Calculated properties

## Si0.5Ge0.5(100)-(2×1), with one H on each dimer atom, reaction Si-H* + TiCl4 → Si-TiCl3* + HCl (ligand exchange on a hydrogen-ended surface), 1.22 nm² cell
r²SCAN+rVV10 results
remark: one random arrangement of the alloy
d(H–Cl) at the TS (bond formed): 1.39 Å
d(Ti–Si) at the TS (bond formed): 2.66 Å
d(Si–H) at the TS (bond cleaved): 2.07 Å
d(Ti–Cl) at the TS (bond cleaved): 2.67 Å
minimum possible magnitude of the imaginary frequency at the saddle point: 221 cm⁻¹

## α-cristobalite SiO2(101) with 4.9 single silanols per nm², reaction La-O-H* + HfCl4 → La-O-HfCl3* + HCl (next cycle's ligand exchange; following O-H* + LaCp3 → O-La(C5H5)2* + CpH and then O-La(C5H5)2* + H2O → O-La(C5H5)(OH)* + CpH and then O-La(C5H5)(OH)* + H2O → O-La(OH)2* + CpH; the grafted La is bonded to two O and two OH of the surface), 1.63 nm² cell
r²SCAN+rVV10 results
remark: other bonds change too; the reference surface relaxed to a lower form
d(H–Cl) at the TS (bond formed): 1.33 Å
d(Hf–O) at the TS (bond formed): 1.86 Å
d(O–H) at the TS (bond cleaved): 1.79 Å
d(Hf–Cl) at the TS (bond cleaved): 2.96 Å
minimum possible magnitude of the imaginary frequency at the saddle point: 90 cm⁻¹

## hydroxylated m-ZrO2(-111), bridging OH coverage 4.5 nm⁻², reaction O-H* + MoOCl4 → O-MoOCl3* + HCl, 1.33 nm² supercell
r²SCAN+rVV10 results
dTS(H–Cl) of the bond formed in the reaction: 1.74 Å
dTS(Mo–O) of the bond formed in the reaction: 2.01 Å
dTS(O–H) of the bond cleaved in the reaction: 1.05 Å
dTS(Mo–Cl) of the bond cleaved in the reaction: 3.10 Å
lower bound on the saddle-point imaginary frequency: 135 cm⁻¹
ZPE correction to the transition-state energy, relative to the separated reactants: -0.05 eV

## Si(100)-(2×1), with one H on each dimer atom, carrying the product of Si-H* + MoCl5 → Si-MoCl4* + HCl, reaction MoCl4* + H2 → MoHCl3* + HCl, 1.18 nm² supercell
r²SCAN+rVV10 results
dTS(H–Cl) of the bond formed in the reaction: 1.46 Å
dTS(Mo–H) of the bond formed in the reaction: 1.74 Å
H-H separation in the transition state, bond broken in the reaction: 1.10 Å
dTS(Mo–Cl) of the bond cleaved in the reaction: 2.85 Å
lower bound on the saddle-point imaginary frequency: 96 cm⁻¹
ZPE correction to the transition-state energy, relative to the separated reactants: 0.09 eV